{"compound": "bixbyite yttria", "system": "Oᵢ-Al_Y complex, charge +2, on the Y site with 6 O at 2.25 to 2.33 Å, atom: Al with 5 O at 1.83 to 1.95 Å, part of the defect", "method": "r2SCAN", "Bader charge of Al (ground state) [e]": 2.49}
{"compound": "α-Al2O3", "space_group": "R-3c", "system": "Mg on Al's site next to Zr on Al's site, charge 0", "method": "r2SCAN", "Bader charge of Al (one atom 4.5 Å from the defect's centre) [e]": 2.51}